Zr₅NbC₆ in C2/m
functional: r2SCAN with the coupling to phonons
linear specific heat coefficient γel (r2SCAN, incl. any SOC correction): 6.97 mJ/(mol K²)